Computed values

PBE+D3(BJ) run on Ga₃Al₃AsP₅ (#1), +1.5% [100]/[001] shear strain finished: calculated band gap = 1.47 eV
LDA run on ordered HfTe₁.₅S₁.₅, 2D sheet, both in-plane lattice constants changed by +2% finished: density of states within about 0.2 eV of the Fermi level = 0.215 states/eV per atom
PBE0 run on In₄TeSeS₂ (#156) finished: calculated smallest direct gap = 1.659 eV
r2SCAN run on GaB₂Sb₃ (#156) finished: density = 5.908 g/cm³, mean distance to the nearest neighbour = 2.360 Å, lattice constant a = 3.889 Å, lattice constant c = 19.60 Å
PBE run on Ga2AlN3 (P63mc) finished: energy relative to the P3m1 order with 33% unlike pairs = 0.000 meV/atom
r2SCAN run on TlBiSe2 (R-3m), at 1.5 GPa finished: lattice constant a = 4.236 Å, lattice constant c = 22.49 Å, density = 8.141 g/cm³, mean distance to the nearest neighbour = 3.018 Å, shortest distance from Se to its first shell of neighbours = 2.950 Å, longest distance from Se to its first shell of neighbours = 3.224 Å [experimental value: TlBiSe2 (R-3m) at ambient pressure: a = 4.25, c = 22.3 Å (x-ray diffraction)]
PBEsol run on ordered In₀.₅Al₀.₅N (#156), (0001)-plane biaxial strain: -1% finished: lattice constant a = 3.274 Å, lattice constant c = 5.480 Å, density = 5.543 g/cm³, mean distance to the nearest neighbour = 1.946 Å, shortest distance from Al to its first shell of neighbours = 1.863 Å, longest distance from Al to its first shell of neighbours = 1.971 Å
LDA run on MnAs₂O₄ (#135) (remark: not the ground state) finished: net moment = 0.71 μB per atom
PBEsol run on CsSrGa₄H₄ (#10) finished: mean distance from the Sr site to its 6 nearest neighbours = 2.483 Å
r2SCAN run on Sn₂Si₄C₅Ge (#8), +6.75% [010]/[100] shear strain finished: energy relative to the unstrained cell = 18.71 meV/atom, shear stress = 6.516 GPa
PBEsol run on InScSTe₂, 2D sheet finished: lowest optical phonon at the zone centre (negative if imaginary) = 21.28 cm⁻¹
SevenNet-l3i5 (machine-learned potential) run on HfWTi₂O₈ (#44) (remark: without LO-TO splitting) finished: top optical phonon = 721 cm⁻¹
mBJ run on Mg₂ZnO₃ (#156) finished: mean electron mass = 0.45 electron masses
r2SCAN run on Y₃Sc₄N₇ (#8), under biaxial strain of -3% in the (001) plane, other dimensions fixed finished: mean distance to the nearest neighbour = 2.227 Å, shortest distance from Y to its first shell of neighbours = 2.243 Å, longest distance from Y to its first shell of neighbours = 2.381 Å
PBE run on InBr, 2D sheet finished: electron affinity = 2.64 eV
PBEsol run on ZrTaC₂ (#166) finished: density = 10.47 g/cm³, mean distance to the nearest neighbour = 2.253 Å, lattice constant a = 3.209 Å, lattice constant c = 15.80 Å, mean distance from the Zr site to its 6 nearest neighbours = 2.316 Å